DFT results

formula, case, functional, remark, result
Si substituting for Al at the coincidence interface of Al-terminated θ-CuAl2(001) with TiN(001), "one solute atom per 0.72 nm², matched at 1:4 surface cells, rotated by 0°, TiN strained by 0.3% and 0.3%", r²SCAN, "not checked against measurements; an idealized interface, with no sites tried inside the TiN", segregation energy at the TiN fracture surface relative to substitutional solute in bulk CuAl2 (negative if favourable) 0.97 eV
Cu substituting for Al at the metastable form of the coincidence interface of Al-terminated θ-CuAl2(001) with Ta-terminated WC-type TaN(0001), "one antisite atom per 1.08 nm², matched at 3:15 surface cells, rotated by 15°, TaN strained by 0.1% and -3.7%", r²SCAN, "not checked against measurements; an idealized interface, with no sites tried inside the TaN; the clean interface may be only metastable; the host has moments that may be an artifact; the conductor would break within itself first; the fracture surfaces are metastable", free-surface segregation energy from a substitutional site in bulk CuAl2 (negative if bound) (antisite atom on the TaN fracture surface) -1.04 eV
Al substituting for Cu at the coincidence interface of Al-terminated θ-CuAl2(001) with two sheets of graphene, "one antisite atom per 1.08 nm², matched at 3:20 surface cells, rotated by 15°, graphene strained by 3.5% and -0.4%", r2SCAN+rVV10, "not checked against measurements; an idealized interface, with no sites tried inside the graphene", "ΔE_seg (free surface) for an antisite atom moving from a bulk CuAl2 substitutional site onto the CuAl2 fracture surface, negative if bound -0.04 eV"